Calculated properties

At the GGA-PBEsol level, cubic NbTaW2 (F-43m, no. 216) (on the lattice of TaW2Mo) shows a density of electronic states g(E) within roughly 0.2 eV on either side of the Fermi level of 0.634 states/eV per atom. At the BLYP level, tetragonal GaMoZn2 (P4/mmm, no. 123) shows a density of electronic states g(E) within roughly 0.2 eV on either side of the Fermi level of 0.773 states/eV per atom and a mean carrier speed at the Fermi energy of 2.825 10⁵ m/s. According to r2SCAN+rVV10, PbSi3C3Sn (Pm) (-1% biaxial strain in the (001) plane) has a density of electronic states g(E) within roughly 0.2 eV on either side of the Fermi level of 0.284 states/eV per atom, a strain energy Es of 2.622 meV atom⁻¹ and a mean in-plane normal stress in the tension-positive convention of -2.660 GPa. At the HSE level, PdIn2 (I4/mcm) (+1.6% biaxial strain in the (100) plane) shows a density of electronic states g(E) within roughly 0.2 eV on either side of the Fermi level of 0.318 states/eV per atom. At the LDA level, AuInTe4 (C2/m) (+1.5% biaxial strain in the (001) plane) shows a density of electronic states g(E) within roughly 0.2 eV on either side of the Fermi level of 0.554 states/eV per atom. At the LDA level, orthorhombic MgPd5 (Cmmm, no. 65) (at 3 GPa) shows a density of electronic states g(E) within roughly 0.2 eV on either side of the Fermi level of 0.985 states/eV per atom. According to LDA, orthorhombic AgGaSnY (Pmmm, no. 47) (on the lattice of MgYGaSn) has a density of electronic states g(E) within roughly 0.2 eV on either side of the Fermi level of 0.418 states/eV per atom and a mean carrier speed at the Fermi energy of 7.073 10⁵ m/s. According to SG4, Ta2Co3Cu (R-3m) has a density of electronic states g(E) within roughly 0.2 eV on either side of the Fermi level of 1.047 states/eV per atom. According to r2SCAN+D3(BJ), trigonal S2Se2WZr (P3m1, no. 156) has a density of electronic states g(E) within roughly 0.2 eV on either side of the Fermi level of 0.279 states/eV per atom. At the HSE level, TiWTaC3 (P3m1) shows a density of electronic states g(E) within roughly 0.2 eV on either side of the Fermi level of 0.261 states/eV per atom. At the GGA-PBEsol level, cubic AlOY3 (Pm-3m, no. 221) shows a density of electronic states g(E) within roughly 0.2 eV on either side of the Fermi level of 0.553 states/eV per atom, a shear modulus (VRH average) of 56.15 GPa, a VRH Young's modulus of 139.8 GPa, an elastic modulus C11 of 169.7 GPa, an elastic modulus C12 of 52.37 GPa and an elastic modulus C44 of 54.53 GPa. According to GGA-PBEsol, trigonal BGaNSb (P3m1, no. 156) (+2.4% biaxial strain in the (0001) plane) has a density of electronic states g(E) within roughly 0.2 eV on either side of the Fermi level of 0.142 states/eV per atom, a free-carrier plasma energy in the c direction of 1.834 eV, a directionally averaged resistivity–mean free path product of 38.38 10⁻¹⁶ Ω m², a resistivity–mean free path product in the basal plane of 30.59 10⁻¹⁶ Ω m², a strain energy Es of 13.97 meV atom⁻¹ and a mean in-plane normal stress in the tension-positive convention of 5.904 GPa.